Calculated properties

We ran HSE06+D3(BJ) on the neutral point defect Se_Te in ordered SnSe1.5Te0.5 in Pm (24-atom simulation cell, with respect to the elemental phases) (remark: doubtful: it includes the strain energy of another functional's geometry) and found that its formation energy is -0.47 eV. When the neutral point defect Vac_Ti in titanium tantalum germanide (TiTaGe) in I4/mmm (30-atom simulation cell, with respect to the elemental phases) is calculated with hybrid DFT (HSE06) (remark: doubtful: it includes the strain energy of another functional's geometry), the formation energy is 3.80 eV. When the neutral point defect P_In (site 4 of 6) in In6Al2P7Sb in R3m (48-atom simulation cell, with respect to the elemental phases) is calculated with DFT (LDA) (remark: doubtful: it includes the strain energy of another functional's geometry), the formation energy is 0.98 eV. When the neutral point defect Ni_Co (next to 4 B, 3 Co, 5 Fe and 3 Ni) in iron cobalt nickel boride (Fe3Co4NiB4) in Cmm2 (36-atom simulation cell, with respect to the elemental phases) is calculated with PET-OMat-S (machine-learned potential), the formation energy is 0.09 eV. We ran DFT (PBEsol) on a neutral Pd vacancy in Pt6PdSn in P4/mmm (32-atom cell, from the pure elements) and found that its formation energy is 1.09 eV. We ran SevenNet-0+D3(BJ) (machine-learned potential) on the neutral point defect S_Se (site 1 of 7) in ordered ZnS0.125Se0.875 in R3m (48-atom simulation cell, with respect to the elemental phases) and found that its formation energy is -0.33 eV. We ran AM05 on a neutral Ba interstitial in Ba5SnS6 in C2/m (36-atom cell, from the pure elements) (remark: doubtful: it includes the strain energy of another functional's geometry) and found that its formation energy is -0.54 eV. When the neutral point defect Vac_Ta in Mg-Ta-Ir compound MgTaIr2 in P4/mmm (32-atom simulation cell, with respect to the elemental phases) is calculated with DFT (r2SCAN), the formation energy is 2.02 eV. When the neutral point defect Vac_Mg in magnesium cadmium zinc telluride (MgCd2ZnTe4) in Pmm2 (32-atom simulation cell, with respect to the elemental phases) is calculated with vdW-DF2 (remark: doubtful: it includes the strain energy of another functional's geometry), the formation energy is 2.84 eV. When the neutral point defect S_i in ordered MoS0.5Te1.5 in P-6m2 (48-atom simulation cell, with respect to the elemental phases) is calculated with hybrid DFT (HSE06) (remark: doubtful: it includes the strain energy of another functional's geometry), the formation energy is 1.93 eV. When a neutral Sc-on-Cu antisite in ScCu2Al3 in P6/mmm (36-atom cell, from the pure elements) is calculated with OFR2 (remark: doubtful: it includes the strain energy of another functional's geometry), the formation energy is 1.84 eV. We ran DFT (r2SCAN) on the neutral point defect Mg_Rh (site 1 of 2) in Mg-Rh-Ni compound MgRh2Ni in I-4m2 (32-atom simulation cell, with respect to the elemental phases) and found that its formation energy is -0.27 eV. We ran mBEEF on the neutral point defect Vac_Se in palladium(II) selenide in R3m (30-atom host supercell, Se-rich regime) (remark: doubtful: it includes the strain energy of another functional's geometry) and found that its formation energy is 1.19 eV. We ran mBEEF on the neutral point defect Vac_Pb (next to 1 S, 2 Se and 2 Te) in Pb6S4SeTe in Cm (36-atom simulation cell, with respect to the elemental phases) (remark: doubtful: it includes the strain energy of another functional's geometry) and found that its formation energy is 1.56 eV. We ran MACE-MPA-0 (machine-learned potential) on the neutral point defect Vac_Rh (12-fold site) in Ti-Mn-Rh compound Ti5MnRh6 in P2/m (24-atom simulation cell, with respect to the elemental phases) and found that its formation energy is 2.27 eV. We ran hybrid DFT (HSE06) on the neutral point defect Vac_Ir (site 2 of 3) in lanthanum iridium gallium silicide (La2Ir4GaSi3) in P-4m2 (30-atom simulation cell, with respect to the elemental phases) (remark: doubtful: it includes the strain energy of another functional's geometry) and found that its formation energy is 2.86 eV. We ran DFT (r2SCAN) on a neutral Cr vacancy (14-fold site) in Cr8Ru in I4/mmm (27-atom cell, Ru-rich) and found that its formation energy is 2.28 eV. We ran DFT (PBEsol) on the neutral point defect Mo_Al in AlMoCN in P3m1 (36-atom simulation cell, with respect to the elemental phases) and found that its formation energy is 1.84 eV. When the neutral point defect C_i in Zr-Co-Zn-In compound ZrCoZnIn in F-43m (32-atom simulation cell, with respect to the elemental phases) is calculated with SOGGA (remark: doubtful: it includes the strain energy of another functional's geometry), the formation energy is 1.70 eV. We ran PET-OMat-S (machine-learned potential) on the neutral point defect La_i in lanthanum iron gallium germanide (La3FeGa3Ge2) in P31m (27-atom simulation cell, with respect to the elemental phases) and found that its formation energy is 2.20 eV. When the neutral point defect Vac_Sn (7-fold site) in Pt-Sn compound Pt3Sn4 in R-3m (28-atom host supercell, Sn-rich regime) is calculated with LAK (remark: doubtful: it includes the strain energy of another functional's geometry), the formation energy is 0.18 eV. We ran PET-MAD-S 1.6 (machine-learned potential) on the neutral point defect Cu_Nb in Nb-Cu compound NbCu2 in P63/mmc (36-atom host supercell, Cu-rich regime) and found that its formation energy is 0.24 eV. When the neutral point defect Cd_Tl in thallium cadmium antimonide (TlCdSb) in Pnma (24-atom simulation cell, with respect to the elemental phases) is calculated with DFT (r2SCAN) (remark: doubtful: it relaxed to a cell whose proportions differ from the given one's by over 8%), the formation energy is 0.77 eV. We ran optB88-vdW on the neutral point defect Vac_Y in yttrium zirconium nitride (Y4ZrN5) in I4/m (30-atom simulation cell, with respect to the elemental phases) (remark: doubtful: it includes the strain energy of another functional's geometry) and found that its formation energy is 5.13 eV. When the neutral point defect Vac_Si (site 3 of 7) in tin silicide (SnSi13) in I-4m2 (28-atom host supercell, Sn-rich regime) is calculated with DFT (PBEsol), the formation energy is 2.87 eV. We ran DFT (r2SCAN) on a neutral O vacancy (site 2 of 4) in K2TaNbO6 in Cm (30-atom cell, from the pure elements) and found that its formation energy is 6.32 eV. When a neutral C interstitial in Hf4C3O in Cmmm (32-atom cell, from the pure elements) is calculated with DFT (PBEsol), the formation energy is 3.98 eV. When the neutral point defect Vac_Mg in rubidium potassium magnesium hydride (RbKMgH4) in I4mm (63-atom simulation cell, with respect to the elemental phases) is calculated with DFT (PBEsol), the formation energy is 5.76 eV. We ran r2SCAN+D3(BJ) on the neutral point defect Al_In (site 2 of 3) in ordered In0.6Al0.4P in Cm (30-atom simulation cell, with respect to the elemental phases) and found that its formation energy is -0.66 eV. When a neutral Cu interstitial in La6TaO12 in R-3 (38-atom cell, from the pure elements) is calculated with DFT (PBEsol), the formation energy is -1.08 eV. When a neutral V vacancy (11-fold site) in V5Ga3 in Fmmm (32-atom cell, V-rich) is calculated with hybrid DFT (HSE06) (remark: doubtful: it includes the strain energy of another functional's geometry), the formation energy is 1.65 eV. We ran hybrid DFT (HSE06) on the neutral point defect Vac_Al (site 3 of 4) in Mo-Cu-Al compound Mo2CuAl9 in P312 (36-atom simulation cell, with respect to the elemental phases) (remark: doubtful: it includes the strain energy of another functional's geometry) and found that its formation energy is 2.26 eV.